Crystal & Space group & Case & Method & ¹⁷O A$_{iso}$ [MHz] & Anisotropic ¹⁷O hyperfine coupling constant b (A∥ = a + 2b) [MHz] & ¹⁷O quadrupole coupling constant [MHz] & Voronoi spin population of the atom [electrons] \\
\hline
alpha-quartz SiO2 & P3221 & N on O's site next to Sn on Si's site, charge 0, spin 1/2, about C1 symmetry, nucleus: O with 1 Si at 1.60 Å and 1 Sn at 1.92 Å, 3.12 Å from the atom with the most spin & PBEsol on HSE06 geometries & -3.32 & -2.83 & -5.54 & 0.016 \\